{"formula": "thermal ALD of CoSi2 on Si-terminated CoSi2(111) using Co(CO)3(NO) and then SiH4", "case": "doses: 10 Pa for 2 s then 100 Pa for 10 s, with 5 s purges", "xc": "a mean-field microkinetic model on rev-vdW-DF2 (worse than guessing on published processes)", "remark": "this model missed its lab check; the model has no sink for the precursor's carbon, so any that stays limits growth; saturation is unsure, as dense layers rebuild the surface; no growth of CoSi2, with solid Si3N4 favoured; that may be false, as this functional puts deposition too far uphill; not yet steady", "net growth per cycle (GPC) of Co at 300 °C [atoms/nm²]": 0.029, "net growth per cycle (GPC) of Si at 300 °C [atoms/nm²]": 0.059, "net growth per cycle (GPC) of Si at 400 °C [atoms/nm²]": 0.045}